DFT results

Hf<sub>2</sub>TaSi<sub>6</sub> in C222, #21
functional: SevenNet-0 (machine-learned potential)
remark: without LO-TO splitting
top zone-centre optical mode: 346 cm⁻¹

V3IrRh2 in C2/m
functional: PET-OMat-S (machine-learned potential)
remark: without LO-TO splitting
top zone-centre optical mode: 231 cm⁻¹

Ba<sub>10</sub>CaLa in I4/mmm, #139
functional: MACE-MPA-0 (machine-learned potential)
remark: without LO-TO splitting
top zone-centre optical mode: 107 cm⁻¹

La<sub>3</sub>Y<sub>3</sub>Bi<sub>3</sub>Te<sub>2</sub>Se in Cm, #8
functional: PET-MAD-S 1.6 (machine-learned potential)
remark: without LO-TO splitting
top zone-centre optical mode: 146 cm⁻¹

Xe in P6<sub>3</sub>/mmc, #194, external pressure of 3 GPa
functional: r2SCAN+D3(BJ)
remark: without LO-TO splitting
top zone-centre optical mode: 89 cm⁻¹

Ti<sub>4</sub>IrAg in P4/mmm, #123
functional: r2SCAN
remark: without LO-TO splitting
top zone-centre optical mode: 348 cm⁻¹

Cd<sub>3</sub>N<sub>2</sub> in C2/m, #12
functional: PBEsol
remark: without LO-TO splitting
top zone-centre optical mode: 469 cm⁻¹

ordered In<sub>0.4</sub>Al<sub>0.6</sub>As<sub>0.8</sub>Sb<sub>0.2</sub> in R3m, #160
functional: r2SCAN
remark: without LO-TO splitting
top zone-centre optical mode: 367 cm⁻¹